Calculated properties

Formula	System	Theory	Remark	Result
Me-amd adsorbed on Ru(10-15) precovered with 11.8 O per nm²	1.35 nm² cell, Me-amd: N,N'-dimethylacetamidinate	r²SCAN+rVV10//rev-vdW-DF2	the same calculation in rev-vdW-DF2 missed its lab check on clean surfaces; the search may have missed a lower arrangement of the layer	formation energy referenced to gas-phase CH4, NH3 and H2 2.88 eV; change in adsorbate binding energy from the clean surface (positive = weakened, negative = strengthened) 0.65 eV
chlorine incorporated in place of oxygen in an amorphous InGaZnO4 network quenched at 270 kelvin per picosecond	site average, EF at the conduction-band edge, referenced to ½Cl2 and ½O2	r2SCAN meta-GGA	a learned potential made the glass; not checked against measurements	ΔEf (charge +1) 1.49 eV
atomic Al adsorbed on Al-terminated Al3Ta(110) precovered with 17.2 Al per nm²	1.4 nm² cell	rev-vdW-DF2	this method missed its lab check on clean surfaces	formation energy relative to the Al bulk phase 0.42 eV; change in adsorbate binding energy from the clean surface (positive = weakened, negative = strengthened) 0.17 eV
interstitial O atom in the vicinity of the a-Al2O3/a-InGaZnO4 interface	6.0 Å into the amorphous InGaZnO4 from interface 2, bonded to 2 O at charge +2, bonded to 1 Ga + 3 In + 1 Zn at charge -2, Fermi level at the VBM of amorphous InGaZnO4, against O2 molecules	HSE06 hybrid DFT	one site in one model; includes a wider rearrangement of the stack; not converged with the cell's size; not checked against measurements	ΔEf, charge state +2 -1.29 eV; ΔEf, charge state -2 4.65 eV
atomic C adsorbed on Si-terminated Mo3Si(110) precovered with 3.0 CO per nm²	1.35 nm² cell	r²SCAN+rVV10//rev-vdW-DF2	the same calculation in rev-vdW-DF2 missed its lab check on clean surfaces	formation energy referenced to gas-phase CH4 and H2 2.63 eV; change in adsorbate binding energy from the clean surface (positive = weakened, negative = strengthened) -0.05 eV
cyclo[CCCHCHCHCH] adsorbed on a Si/Ti-terminated C54-TiSi2(131) slab (axes a < b < c)	-	r²SCAN+rVV10//rev-vdW-DF2	the same calculation in rev-vdW-DF2 missed its lab check	formation energy referenced to gas-phase CH4 and H2 6.59 eV
C replacing Si near the interface between nitrided SiO2 and the 4H-SiC(11-20) substrate	0.9 Å into the 4H-SiC from interface 1, at a site bonded to 1 C + 2 N + 1 O, Fermi level at the VBM of 4H-SiC, against graphite and Si	HISS	one site in one model; not checked against measurements	ΔEf, charge state +2 6.01 eV; ΔEf, charge state +1 5.54 eV; ΔEf, charge state 0 5.87 eV; ΔEf, charge state -1 9.53 eV; ΔEf, charge state -2 14.05 eV
H_i in a-In-Y-O (In:Y = 5:1)	averaged over sites, Fermi level at EC, chemical potential from ½H2	HSE06 (relaxed in HSE06)	a learned potential made the glass; not checked against measurements	ΔEf (charge +1) -0.70 eV; defect formation energy for q = -1, with only the hydride counted at q = -1 1.07 eV
Rh(cyclo[CH2CHCHCHCHCH])(MeCp) adsorbed on Rh(100)	-	optB88-vdW//rev-vdW-DF2	the same calculation in rev-vdW-DF2 missed its lab check; a bond is so stretched that an adsorbate may be little more than its pieces	formation energy, ΔE_form, using solid Rh, CH4 gas and H2 gas as references 8.89 eV
Sn in place of Ga near the interface of amorphous SiO2 atop amorphous InGaZnO4 in model 2	3.9 Å into the amorphous InGaZnO4 from interface 1, at a site bonded to 4 O, Fermi level at the VBM of amorphous InGaZnO4, against grey Sn and α-Ga	HISS	one site in one model; a hybrid's energy for a metal is a doubtful reference; not checked against measurements	ΔEf, charge state +1 -1.75 eV
interstitial O in amorphous In-Ga-Zn oxide (In:Ga:Zn = 3:1:1)	mean over sites, Fermi level at the conduction band minimum, against ½O2	HSE06 hybrid DFT	a learned potential made the glass; not checked against measurements, and a related check on crystals missed	ΔEf (charge -2) -0.46 eV
O_i in a-Ga-Zn-O (Ga:Zn = 2:1)	at a site where it rests at charge 0 as a peroxide ion, with O bonded to Ga at 1.96 Å, Zn at 2.02 Å, and O bonded to Zn at 1.98 Å, Ga at 1.98 Å, Fermi level at the conduction band minimum, against ½O2	DD-PBE0	a learned potential made the glass; not checked against measurements, and a related check on crystals missed; a single hole may be bound too weakly; one site in one model; includes a lasting rearrangement of the glass	ΔEf (charge -1) -0.50 eV